Simulation summary

When the band of the C-C stretch of CH bonded to two C and Hf (mixed with the bend of CH bonded to two C and Hf; the higher in wavenumber of 2 such; 4 modes per cell) at the reacting site after the step O-H* + HfCp2Cl2 → O-Hf(C5H5)2Cl* + HCl on α-cristobalite SiO2(101) with 4.9 single silanols per nm² (1.6 nm² cell) is calculated with r2SCAN+rVV10 (remark: such values missed their lab check in r2SCAN+rVV10; the product may have lower forms), the lowest harmonic normal-mode frequency within the band is 1391 cm-1 and the highest harmonic normal-mode frequency within the band is 1401 cm-1. When the band of the C-O stretch of CO bonded to W (2 modes per cell) at the reacting site after the step W(CO)6 → W(CO)5* + CO* on bare Mo(110) (1.1 nm² cell) is calculated with r2SCAN+rVV10 (remark: such values missed their lab check in r2SCAN+rVV10; the product may have lower forms), the lowest harmonic normal-mode frequency within the band is 2060 cm-1 and the highest harmonic normal-mode frequency within the band is 2093 cm-1. We ran r2SCAN+rVV10 on the band of the C-C stretch of CH3 bonded to C (2 modes per cell) at the reacting site before the step ZnEt* → Zn* + Et* (earlier: ZnEt2 dissociates at its bond to Et) on Ru(0001) with no preadsorbed species (cell covering 1.0 square nanometres) (remark: such values missed their lab check in r2SCAN+rVV10) and found that its lowest harmonic normal-mode frequency within the band is 972 cm-1 and its highest harmonic normal-mode frequency within the band is 1002 cm-1. When the band of the bend of OH bonded to two Hf (the 3rd highest in wavenumber of 4 such; 3 modes per cell) at the reacting site after the step O-H* + MoO2Cl2 → O-MoO2Cl* + HCl on hydroxylated monoclinic HfO2(001) slab carrying 7.6 bridging OH groups per square nanometer (cell covering 1.1 square nanometres) is calculated with r2SCAN+rVV10 (remark: such values missed their lab check in r2SCAN+rVV10; the product may have lower forms), the lowest harmonic normal-mode frequency within the band is 761 cm-1 and the highest harmonic normal-mode frequency within the band is 780 cm-1. When the band of the antisymmetric deformation of CH3 bonded to Si (4 modes per cell) at the reacting site before the step O-H* + O-SiMe2(NMe2)* → (O)2SiMe2* + HNMe2 (earlier: SiMe2(NMe2)2 binds at O-H and loses NMe2 as HNMe2) on amorphous InGaZnO4 with 6.9 OH/nm² (cell covering 1.2 square nanometres) is calculated with r2SCAN+rVV10 (remark: such values missed their lab check in r2SCAN+rVV10; one small patch, and a learned potential made the glass), the lowest harmonic normal-mode frequency within the band is 1428 cm-1 and the highest harmonic normal-mode frequency within the band is 1456 cm-1. When the band of the O-H stretch of hydrogen-bonded OH bonded to two Al (2 modes per cell) at the reacting site after the step O-SiMe3* + TiCl4 → O-TiCl3* + SiMe3Cl (earlier: SiMe3(NMe2) binds at O-H and loses NMe2 as HNMe2) on hydroxylated α-Al2O3(0001), with 15.3 bridging OH per nm² (1.4 nm² cell) is calculated with r2SCAN+rVV10 (remark: such values missed their lab check in r2SCAN+rVV10; the product may have lower forms), the lowest harmonic normal-mode frequency within the band is 3729 cm-1, the highest harmonic normal-mode frequency within the band is 3737 cm-1, the harmonic wavenumber for polarization perpendicular to the surface is 3729 cm-1 and the harmonic IR band position for light polarized parallel to the surface is 3735 cm-1. When the band of the bend of CH bonded to two C and Ru (mixed with the C-C stretch of CH bonded to two C and Ru; the 2nd highest in wavenumber of 5 such; 2 modes per cell) at the reacting site after the step Si-H* + Ru(EtCp)(dmpd) → Si-Ru(EtCp)* + Hdmpd (dmpd = 2,4-dimethylpentadienyl) on Si(100)-(2×1) with the dangling bond of each dimer atom saturated by H (cell covering 1.2 square nanometres) is calculated with r2SCAN+rVV10 (remark: the product may have lower forms), the lowest harmonic normal-mode frequency within the band is 1212 cm-1 and the highest harmonic normal-mode frequency within the band is 1243 cm-1. We ran r2SCAN+rVV10 on the band of the symmetric C-H stretch of CH3 bonded to N (2 modes per cell) at the reacting site after the step N-Hf(NH2)(NMe2)2* + NH3 → N-Hf(NH2)2(NMe2)* + HNMe2 (earlier: Hf(NMe2)4 binds at N-H and loses NMe2 as HNMe2, then NH3 replaces the grafted group's NMe2 with NH2, releasing HNMe2) on β-Si3N4(0001) with 6.0 NH2 and 6.0 NH per nm² (1.5 nm² cell) (remark: such values missed their lab check in r2SCAN+rVV10; the product may have lower forms) and found that its lowest harmonic normal-mode frequency within the band is 2900 cm-1 and its highest harmonic normal-mode frequency within the band is 2919 cm-1.